[r2SCAN] monoclinic PrNaP2S6 (space group P21/c): bulk modulus B = 30 GPa
[r2SCAN+rVV10] rhombohedral Mg3SrCl8 (space group R-3m): calculated minimum direct band gap = 5.76 eV